Simulation summary

- rhombohedral NaAg2ScCl6 in R-3, no. 148, [1-100] axis strained uniaxially by +2%: DFT-PBEsol total (electronic + ionic) dielectric constant 10
- Ti2VRh9 in P-3m1: MACE-MPA-0 (machine-learned potential) mean atomic volume 14 Å3/atom
- hexagonal BaAgP in P63/mmc, no. 194: DFT-PBEsol theoretical E_g 0.0 eV
- tetragonal Pt2MgGa in P4/mmm, no. 123: hybrid DFT (HSE06) elastic constant C13 132.9 GPa, elastic constant C33 220.4 GPa, elastic constant C44 73.03 GPa, Poisson's ratio (Voigt–Reuss–Hill average) 0.318, longitudinal acoustic velocity (polycrystalline average) 4.278 km s⁻¹, transverse elastic wave velocity in the polycrystal 2.211 km s⁻¹
- orthorhombic VNb2TaC4 in Pmmm, no. 47: PET-MAD-S 1.6 (machine-learned potential) arithmetic mean of the Voigt and Reuss shear moduli 159.1 GPa, modulus of elasticity (Hill average) 390.8 GPa, Poisson's ratio (Voigt–Reuss–Hill average) 0.229, longitudinal acoustic velocity (polycrystalline average) 7.086 km s⁻¹, transverse elastic wave velocity in the polycrystal 4.203 km s⁻¹, Debye temperature from elastic constants 628.2 K
- tetragonal CuAg2Pd in I4/mmm, no. 139: hybrid DFT (HSE06) lowest zone-center optical phonon frequency (negative if imaginary) 112.0 cm^-1
- FrAu2CuSe2 in C2/m, +2% uniaxial strain along [010]: hybrid DFT (HSE06) theoretical direct band gap 2.412 eV
- HfAuCu4 in F-43m, +2% biaxial strain in the (001) plane: DFT (r2SCAN) (remark: without LO-TO splitting) top zone-centre optical mode 325 cm^-1